First-principles data

RhCo (R-3m) / PW91 / net moment 1.08 μB/atom
HfZrSiO6 (P3m1) / DFT (PBE) (remark: doubtful) / hole mass (harmonic mean over directions) 1.352 m_e
HfSnO4 (Cmmm), on the lattice of HfGeO4 / DFT (LDA) / mean distance to the nearest neighbour 1.967 Å / mean distance from the Sn site to its 6 nearest neighbours 1.978 Å
SrTiO3 (Amm2), -0.8% uniaxial strain along [100] / DFT (r2SCAN) / energy relative to the unstrained cell 0.681 meV/atom / uniaxial stress, positive in tension -2.277 GPa